formula; symmetry; system; theory; remark; result
Ca2AuO2Br; R-3m; Va_Au⁰ center, supercell size: 24 atoms; LDA; -; "net μ_spin per cell 0.988 Bohr magnetons; maximum local spin moment 0.237 Bohr magnetons"
orthorhombic zinc silicon nitride; -; Co_Zn center, 1/8 substitution; r2SCAN+rVV10; -; "net μ_spin per cell 3 Bohr magnetons; maximum local spin moment 2.435 Bohr magnetons"
CuInAl4O8; F-43m; Cu_Al⁰ center, supercell size: 56 atoms; r²SCAN; -; "net μ_spin per cell 2 Bohr magnetons; maximum local spin moment 0.540 Bohr magnetons"
Sn6SiO8; I-4m2; Bi_Sn center, 1/12 substitution; MS-PBEl; doubtful; "net μ_spin per cell 0.333 Bohr magnetons; maximum local spin moment 0.099 Bohr magnetons"
YScAl2N4; R3m; Pb_Y center, 1/4 substitution; optPBE-vdW; -; "net μ_spin per cell 0.905 Bohr magnetons; maximum local spin moment 0.160 Bohr magnetons"
Li2MgGeTe4; I-4; I_Te center, 1/16 substitution; r2SCAN+D3(BJ)-ATM; -; "net μ_spin per cell 1 Bohr magnetons; maximum local spin moment 0.234 Bohr magnetons"
CdI2-type silicon(IV) sulfide; P-3m1; Fe_Si center, 1/9 substitution; r2SCAN+D3(BJ); -; "net μ_spin per cell 2 Bohr magnetons; maximum local spin moment 1.998 Bohr magnetons"
NiCdF6; R-3; Ni_i⁰ center, supercell size: 32 atoms; MS2; -; "net μ_spin per cell 4 Bohr magnetons; maximum local spin moment 1.681 Bohr magnetons"
SnGe3Si6; Cm; Va_Si⁰ center (site 5 of 6), supercell size: 30 atoms; WC; -; "net μ_spin per cell 0.000 Bohr magnetons; maximum local spin moment 0.000 Bohr magnetons"
LiNbO2 (lithium niobite); P6_3/mmc; Na_Nb center, 1/8 substitution; r2SCAN+rVV10; doubtful: the moment doesn't fit the electron count, so bands are partly filled on this k-mesh; "net μ_spin per cell 2.119 Bohr magnetons; maximum local spin moment 0.327 Bohr magnetons"
YGa6AlN8; P-42m; neutral N vacancy (next to 3 Ga and 1 Y), 32-atom cell; r²SCAN; doubtful; "net μ_spin per cell 0.499 Bohr magnetons; maximum local spin moment 0.105 Bohr magnetons"
RbCrSnSe4; Pm; Ga_Sn center, 1/4 substitution; PBEsol; doubtful: the moment doesn't fit the electron count, so bands are partly filled on this k-mesh; "net μ_spin per cell 10.72 Bohr magnetons; maximum local spin moment 2.735 Bohr magnetons"
K4Na2AsBi; P-6m2; S_As center, 1/4 substitution; PBEsol; doubtful; "net μ_spin per cell 0.249 Bohr magnetons; maximum local spin moment 0.008 Bohr magnetons"
tetragonal lanthanum orthovanadate; -; Gd_V center, 1/6 substitution; PBEsol+SOC; -; "net μ_spin per cell 4.959 Bohr magnetons; maximum local spin moment 6.452 Bohr magnetons; maximum absolute m_orb over all atomic sites 0.059 Bohr magnetons"
CsC2O2; C2/m; B substituting for C, 1 in 16; PBEsol; -; "net μ_spin per cell 1 Bohr magnetons; maximum local spin moment 0.101 Bohr magnetons"
3R beta-CuCNS; R3m; Se_Cu center, 1/16 substitution; PBEsol; doubtful; "net μ_spin per cell 0.398 Bohr magnetons; maximum local spin moment 0.034 Bohr magnetons"
2H-WS2; P63/mmc; Ba substituting for W, 1 in 8; r2SCAN+D3(BJ); doubtful: the moment doesn't fit the electron count, so bands are partly filled on this k-mesh; "net μ_spin per cell 3.188 Bohr magnetons; maximum local spin moment 0.395 Bohr magnetons"
CaGeO3 (calcium metagermanate); R-3; Va_Ge⁰ center, supercell size: 40 atoms; PBEsol+SOC; doubtful: the moment doesn't fit the electron count, so bands are partly filled on this k-mesh; "net μ_spin per cell 2.675 Bohr magnetons; maximum local spin moment 0.497 Bohr magnetons; maximum absolute m_orb over all atomic sites 0.004 Bohr magnetons"
Gd2ZnO4; C2/m; neutral Zn vacancy, 28-atom cell; PBEsol; -; "net μ_spin per cell 54 Bohr magnetons; maximum local spin moment 6.830 Bohr magnetons"
Ta2VO6; P4_2/mnm; Re_Ta center, 1/8 substitution; mTASK; not the ground state; "net μ_spin per cell 12 Bohr magnetons; maximum local spin moment 2.608 Bohr magnetons"
Mg2MnCl6; -; S_Cl center (next to 1 Mg and 2 Mn) in a sheet, 1/18 substitution; TASK; -; "net μ_spin per cell 14 Bohr magnetons; maximum local spin moment 4.621 Bohr magnetons"
TlGeF2Br; P-1; Va_Tl⁰ center, supercell size: 30 atoms; rVV10; doubtful: this method may have relaxed the cell to another structure than the given one; "net μ_spin per cell 0.328 Bohr magnetons; maximum local spin moment 0.031 Bohr magnetons"
tetragonal perovskite strontium hafnium oxide; -; Y_Hf center, 1/6 substitution; r2SCAN+D3(BJ)-ATM; -; net μ_spin per cell 1 Bohr magnetons
tetragonal rutile tin(IV) oxide; -; Ir_Sn center, 1/8 substitution; r2SCAN+D3(BJ)-ATM; -; "net μ_spin per cell 1 Bohr magnetons; maximum local spin moment 0.561 Bohr magnetons"
NbBr2I2; Immm; Te_I center (site 1 of 2), 1/16 substitution; LDA; -; "net μ_spin per cell 1 Bohr magnetons; maximum local spin moment 0.300 Bohr magnetons"
BeZnTe2; P-4m2; H_i⁰ center, supercell size: 32 atoms; MS-B86bl; -; "net μ_spin per cell 1 Bohr magnetons; maximum local spin moment 0.288 Bohr magnetons"
weberite Na2NiCrF7; -; Ni_Cr⁰ center, supercell size: 44 atoms; r²SCAN; "not the ground state; doubtful: the moment doesn't fit the electron count, so bands are partly filled on this k-mesh"; "net μ_spin per cell 19.79 Bohr magnetons; maximum local spin moment 2.554 Bohr magnetons"
pyrite-type SiN2; -; W_Si center, 1/16 substitution; PBEsol; -; "net μ_spin per cell 2 Bohr magnetons; maximum local spin moment 1.005 Bohr magnetons"
anatase TiO2; I41/amd; Zn substituting for Ti, 1 in 10; r²SCAN; -; "net μ_spin per cell 2 Bohr magnetons; maximum local spin moment 0.149 Bohr magnetons"
α-Y2NCl3; -; Va_Cl⁰ center (3-fold site), supercell size: 24 atoms; r2SCAN+rVV10; -; "net μ_spin per cell 1 Bohr magnetons; maximum local spin moment 0.074 Bohr magnetons"
mullite-type Bi2Fe4O9; -; Cl_O center (site 1 of 4), 1/18 substitution; r2SCAN+rVV10; not the ground state; "net μ_spin per cell 39 Bohr magnetons; maximum local spin moment 4.065 Bohr magnetons"
ScTaO4 (scandium orthotantalate); P2/m; Ta_Sc⁰ center, supercell size: 24 atoms; LDA; doubtful: the moment doesn't fit the electron count, so bands are partly filled on this k-mesh; "net μ_spin per cell 0.614 Bohr magnetons; maximum local spin moment 0.357 Bohr magnetons"